cyclo[CH(SiI3)CHCHCHCH] adsorbed on Si-terminated NbSi2(10-12) by rev-vdW-DF2 -> closest I(ads)–Nb(surf) contact 3.08 Å, closest C(ads)–Si(surf) contact 1.95 Å, closest C(ads)–Nb(surf) contact 2.55 Å, max. I-Si bond length (adsorbate) 2.59 Å, adsorbate Si–C bond length 1.87 Å, max. C-C bond length (adsorbate) 1.56 Å